First-principles data

formula  symmetry  case  theory  remark  result
amorphous ternary oxide containing gallium and zinc in a mole ratio of 1 to 2  -  Ga atom (bonded to 4 O at 1.84 to 1.86 Å), quenched, defect-free, sample ID 1  r²SCAN  such values missed their lab check; a learned potential made the glass  nuclear quadrupole coupling constant C_Q of ⁷¹Ga 9.4 MHz; asymmetry ηQ of the quadrupole coupling tensor 0.80
V_O defect in amorphous Ga2O3  -  180-atom model no. 3  DD-PBE0 + transition-state theory with r²SCAN prefactors  a learned potential made the glass; not checked against measurements  log10 diffusion coefficient (cm²/s) of the defect with charge +2 at T = 100 °C -23.8; log10 diffusion coefficient (cm²/s) of the defect with charge +2 at T = 200 °C -19.2; log10 diffusion coefficient (cm²/s) of the defect with charge +2 at T = 300 °C -16.2; log10 diffusion coefficient (cm²/s) of the defect with charge +2 at T = 400 °C -14.0
amorphous hydrogenated silicon carbonitride (a-SiCN:H) containing 39 at.% hydrogen (Si36N22C28H54 model)  -  one Ne atom, lowest-energy interstitial site of one cell, centre 2.72 Å from the nearest pristine host atom, shortest contact with the host Ne···H 2.73 Å  r²SCAN+rVV10  not checked against measurements; the glass is a bond-switching model  energy of solution from the gas phase (negative if energetically favourable) -0.12 eV; E_sol(with ZPE) − E_sol(without ZPE) 0.01 eV
hydroxylated monoclinic HfO2(-111), with 2.3 terminal OH and 2.3 bridging OH per nm²  -  Hf atom (in C4H11HfN2; bonded to 2 N and C, and to 2 O of the surface) of the adsorbed product of the step O-Hf(NMe2)3* → O-Hf(NMe2)(NMeCH2)* + HNMe2 (earlier: Hf(NMe2)4 binds at O-H and loses NMe2 as HNMe2), coverage 0.76 per nm²  r²SCAN ΔSCF on r²SCAN+rVV10 geometries  not checked against measurements; the product may have lower forms; less sure for a transition metal in a compound  XPS chemical shift of Hf 4f7/2 with respect to Hf bonded to 4 N in TDMAHf vapor 0.27 eV; initial-state part of the Hf 4f7/2 shift (relative to Hf bonded to 4 N in gaseous Hf(NMe2)4) 1.18 eV; final-state (screening) part of the Hf 4f7/2 shift (relative to Hf bonded to 4 N in gaseous Hf(NMe2)4) -0.91 eV
I atom elimination from CoOI upon gas-phase electron capture to leave the CoO⁻ anion  -  -  r²SCAN-D4//ωB97X-D3(BJ)  not checked against measurements; a ground state's spin is unsure  thermochemical onset at 0 K 1.45 eV
β-Si3N4  -  chromium replacing silicon, charge -2, spin 2, about Cs symmetry, nucleus: Si with 4 N at 1.66 to 1.75 Å, 3.11 Å from the atom with the most spin, mean of 2 alike  r²SCAN on HSE06 geometries  the isotropic part lacks core polarization  isotropic hyperfine interaction with the ²⁹Si nucleus -10.1 MHz; axial component b of the ²⁹Si hyperfine tensor (A∥ = a + 2b) -0.62 MHz
one Y atom on a free-standing octahedral (1T) SnS2 monolayer missing one S atom from the upper face and a nearest S atom from the lower face  -  most stable binding configuration  r²SCAN+rVV10  the spin state depends on the k-mesh  Hirshfeld spin moment of Y 0.03 μB; total spin magnetic moment 1 μB
bond scission of adsorbed HN(CH3)2 that gives CH3NHCH2* and H* on ruthenium (0001)  -  -  harmonic transition-state theory on r²SCAN+rVV10//rev-vdW-DF2  the same calculation in rev-vdW-DF2 missed its lab check on barriers  log10 of the forward rate coefficient in s⁻¹ at 200 °C 7.0; log10 of the forward rate coefficient in s⁻¹ at 300 °C 8.0; log10 of the forward rate coefficient in s⁻¹ at 400 °C 8.7; log₁₀(k_−1/s⁻¹), reverse step, per site with θ = 1 for each reacting adsorbate, T = 300 °C 3.8; log10 of the reactive uptake coefficient per gas-surface collision at T = 300 °C 0.0
gaseous Mo(NtBu)(NH2)2  -  name: diamido(tert-butylimido)molybdenum  r²SCAN-D4//ωB97X-D3(BJ)  not checked against measurements; a ground state's spin is unsure  vertical ionisation energy (VIE) 5.75 eV; adiabatic ionization potential 5.76 eV; adiabatic electron affinity 0.78 eV
two-atom system of uncharged Sb and W in free space  -  lowest-lying state found, measured from the free-atom dissociation limit  scalar-relativistic ωB97M-V  not checked against measurements  interatomic potential at 0.9 Å 458.2 eV; interatomic potential at 1 Å 291.3 eV
HfSi2  Cmcm  vacancy-mediated Hf self-diffusion jump, jump vector (-1, 0, 0) in fractional coordinates, jump length 3.66 Å  r²SCAN + a wind-force scattering model  this method missed its lab check; another atom leaves its site on the way; its sign is often wrong in transition metals  wind effective valence times resistivity, K, with the current parallel to the atomic jump (negative sign for a wind force along the electron flow) -195 uOhm cm
bond scission of adsorbed HCOOH that gives COOH* and H* on molybdenum (111)  -  -  harmonic transition-state theory on rev-vdW-DF2  this method missed its lab check on barriers  log10 of the forward rate coefficient in s⁻¹ at 200 °C 9.8; log10 of the forward rate coefficient in s⁻¹ at 300 °C 10.3; log10 of the forward rate coefficient in s⁻¹ at 400 °C 10.7; log₁₀(k_−1/s⁻¹), reverse step, per site with θ = 1 for each reacting adsorbate, T = 300 °C 6.3; log10 of the reactive uptake coefficient per gas-surface collision at T = 300 °C 0.0
pristine C54-TiSi2(001)  -  MoCl5 adsorbed on a full inhibitor layer of aniline (bound by aniline → C6H6N* + H*; 4.5 per nm²), simulation cell cross-section 1.57 nm²  transition-state theory on r²SCAN+rVV10  not checked against measurements; the adsorbed precursor is ionized, so this holds only at about one per cell; the slab has a lower form; with estimated vibrations  activation energy of non-dissociative desorption at 400 °C (Arrhenius) 0.77 eV; log10 of the frequency factor for molecular desorption in s⁻¹ at 400 °C 16.8; log10 of the rate constant for non-dissociative desorption in s⁻¹ at 250 °C 9.4; log10 of the rate constant for non-dissociative desorption in s⁻¹ at 400 °C 11.1; log10 of the rate constant for non-dissociative desorption in s⁻¹ at 550 °C 12.1
amorphous In-Ga-Zn oxide (In:Ga:Zn = 5:1:3)  -  In atom (bonded to 6 O; to 5 O without the defect; 3.87 Å from the defect) at an O vacancy (charge 0; the missing O was bonded to 1 Ga and 2 Zn; nearest metals Ga at 1.6 Å, Zn at 1.7 Å, Zn at 1.8 Å, In at 3.0 Å and Ga at 3.4 Å)  r²SCAN  such values missed their lab check, which had only other elements; a learned potential made the glass  indium-115 quadrupolar coupling C_Q -174 MHz; asymmetry ηQ of the quadrupole coupling tensor 0.86
amorphous InGaZnO4 cooled from the melt at 3 K/ps  -  O atom (bonded to 1 In and 3 Zn at 1.94 to 2.11 Å), quenched, defect-free, sample ID 7  LAK on r²SCAN geometries  such values missed their lab check; a learned potential made the glass  nuclear quadrupole coupling constant C_Q of ¹⁷O -1.76 MHz
H interstitial in amorphous In-Ga-Zn-O (In:Ga:Zn = 4:1:1)  -  174-atom cell, configuration 4, Fermi energy at the conduction band edge, ½H2 reference  HSE  a learned potential made the glass; not checked against measurements; the trap may ionise in a larger cell; includes a lasting rearrangement of the glass  defect formation energy at the lowest-energy site (q = -1, OH beside two trapped electrons) 0.22 eV
wurtzite BeO  P63mc  Cu on Be's site  HSE  -  Cu–O nearest-neighbour bond length for charge +1 1.81 Å; off-centre displacement of the Cu atom at charge +1 0.15 Å; Cu–O nearest-neighbour bond length for charge 0 1.84 Å; off-centre displacement of the Cu atom at charge 0 0.04 Å; Cu–O nearest-neighbour bond length for charge -1 1.92 Å; off-centre displacement of the Cu atom at charge -1 0.05 Å
dissociation of Al(N(CH3)2)2Br* into Al(N(CH3)2)Br* and N(CH3)2* on Al-terminated γ-TiAl(110)  -  -  r²SCAN+rVV10//rev-vdW-DF2  this method puts whole depositions too far uphill; the slab's lower magnetic state isn't used  reaction energy at infinite separation of the adsorbed species 0.15 eV
methylated amorphous SiO2 as a model for SiOCH, with 2.8 Si–CH3 nm⁻² and 1.4 OH nm⁻²  -  AlCl3 adsorbed, simulation cell cross-section 1.45 nm²  ωB97M-V//r²SCAN+rVV10  not checked against measurements; one patch of a glass that a learned potential made; the slab may have a lower form  adsorption energy of the intact molecule, negative when bound -1.46 eV
HBr on a-Al2O3 with 7.2 F per nm²  -  not dissociated, surface concentration 0.90E14 cm-2  r²SCAN+rVV10  one small patch, and a learned potential made the glass; the surface is metastable, as it has a lower form; a bond of the surface opens  slab deformation energy 0.52 eV; distortion energy of the adsorbate, E_dist,ads 0.06 eV; interaction energy of the strained adsorbate and surface in the distortion/interaction analysis -1.22 eV; nonlocal dispersion contribution to the adsorption energy -0.13 eV; change in zero-point energy upon adsorption 0.05 eV; highest harmonic wavenumber of the adsorbate 1849 cm-1
SiMe3Cl adsorbed on Si0.5Ge0.5(100), with OH on each dimer's Si and H on its Ge, on alternate sides of the row  -  not dissociated, surface concentration 0.82E14 cm-2  r²SCAN+rVV10  not checked against measurements; one random arrangement of the alloy  E_ads (negative for stable adsorption) -0.53 eV
NO adsorbed on the ScSi (010) face terminated by scandium and silicon (c axis shortest, b axis longest)  -  -  optB88-vdW//rev-vdW-DF2  the same calculation in rev-vdW-DF2 missed its lab check  adsorption energy (negative values indicate binding) -3.59 eV; energy of formation from NH3(g), H2O(g) and H2(g) 0.51 eV
amorphous In-Ga-Zn oxide (In:Ga:Zn = 2:1:1)  -  Zn atom (bonded to 4 O; 3.67 Å from the defect) at an O vacancy holding two H (charge 0; as two H on metals; the missing O was bonded to 1 In, 1 Ga and 1 Zn; nearest metals Zn at 1.5 Å, Ga at 2.0 Å, In at 2.2 Å, Ga at 2.8 Å and Zn at 3.7 Å)  r²SCAN  not checked against measurements; a learned potential made the glass; with the core hole its sign may differ  ΔEB(Zn 1s, initial state) with respect to the pristine-film Zn average -0.22 eV; Zn 1s binding energy shift without final-state effects, relative to the same atom in the absence of the defect -0.06 eV
the reaction BHCl2* → BHCl* + Cl* on Co(0001)  -  -  rev-vdW-DF2  not checked against measurements  reaction energy at infinite separation of the adsorbed species -0.56 eV
rutile GeO2  -  gallium–vacancy complex (Ga_Ge–V_O), charge +1, atom: O with 2 Ge at 1.79 to 1.99 Å and 1 Ga at 1.88 Å, 1.9 Å from the defect  r²SCAN ΔSCF  such values missed their lab check  O 1s binding energy shift with respect to the pristine bulk 0.53 eV; O 1s BE shift due to initial-state effects, relative to the perfect lattice 0.58 eV; screening contribution to the O 1s binding-energy shift with respect to the pristine crystal -0.05 eV
the aqueous equilibrium [WO(OH)3(H2O)2] ⇌ [WO(OH)4(H2O)]⁻ + H⁺  -  -  ωB97M-V/C-PCM//B3LYP-D4 with no outer waters and a literature proton hydration energy  the same calculation in ωB97M-V/SMD missed its lab check  pK_a at 25 °C 1.6
polar orthorhombic (Pca21) ZrO2 with Pr on 6.25% of the cation sites and compensating vacancies on 1.56% of the O sites  -  stress-free, one quasi-random Zr30Pr2O63 cell  GGA-PBEsol  -  direction-averaged clamped-strain static permittivity 27.3; ε11^S (static, a = long axis) 23.0; clamped static relative permittivity along b 29.0; clamped static relative permittivity along the polar axis c 29.7
carbon substituted for silicon at the (101) twin boundary in MnP-structured NiSi  -  Si substitutional site, 2.6 Å off the boundary plane, 1 solute/1.01 nm²  r²SCAN  not checked against measurements  energy change on moving the solute from a substitutional site in bulk NiSi to the segregation site -0.21 eV
rough fcc Ir(100) surface with 0.25 monolayer of self-adatoms randomly distributed over lattice sites  -  sample-averaged (N = 2), 118 Å² surface area per cell  LAK + Boltzmann transport  the same calculation in r2SCAN missed its lab check  non-specularity 1 − p of electron scattering (0 if specular) 0.712; slope of film resistivity versus inverse thickness per surface, thick-film limit 5.35 μΩ cm nm
amorphous In-Ga-Zn oxide (In:Ga:Zn = 5:1:6)  -  O atom (bonded to 3 Zn; 3.35 Å from the defect) at interstitial H (charge -1; as a hydroxyl; nearest metals Zn at 2.3 Å, Zn at 2.4 Å, Zn at 2.8 Å, Zn at 2.8 Å and In at 2.8 Å)  LAK on r²SCAN geometries  such values missed their lab check; a learned potential made the glass; it may ionize in a larger cell; metals trap two of the electrons, and in HSE06 such forms are almost never as stable as charge +1; includes a lasting rearrangement of the glass  nuclear quadrupole coupling constant C_Q of ¹⁷O 3.86 MHz
amorphous In-Zn oxide (In:Zn = 1:1)  -  In atom (bonded to 4 O; to 6 O without the defect; 2.56 Å from the defect) at an O vacancy (charge +2; the missing O was bonded to 3 In and 1 Zn; nearest metals In at 2.1 Å, Zn at 2.5 Å, In at 2.6 Å, In at 2.6 Å and In at 3.5 Å)  HSE06 on r²SCAN geometries  such values missed their lab check, which had only other elements; a learned potential made the glass; includes a lasting rearrangement of the glass  indium-115 quadrupolar coupling C_Q -299 MHz
Si-Si bond oxidation in an aqueous medium with HO2⁻ as the oxidant (silicon represented by a Si(SiH3)2(OH)-SiH3 cluster)  -  1 M etchant solution, multistep oxidation mechanism, no additional H₂O modeled explicitly  ωB97M-V/SMD//B3LYP-D4  this method missed its lab check; the change with temperature is unreliable; with so few waters the separated reactants lie too high, so the etchant seems too reactive  ΔG‡(80 °C, largest rise from reactants or any earlier minimum) 39.2 kJ mol⁻¹; base-10 logarithm of the per-bond Eyring rate in s⁻¹ at 80 °C and an etchant concentration of 1 mol L⁻¹ 7.1